Computed values

PbCdSn2TeSe3 (space group Pmmm) by HSE06 (remark: doubtful: it includes the strain energy of another functional's geometry) -> formation energy referenced to the Pmmm phases of PbCdSn2Se4 and PbCdSn2Te4 13.02 meV atom⁻¹
PbCdSn2Te3Se (space group Pmmm) by PBEsol (remark: doubtful: the cell and its end members may not have kept one structure) -> formation energy referenced to the Pmmm phases of PbCdSn2Se4 and PbCdSn2Te4 13.25 meV atom⁻¹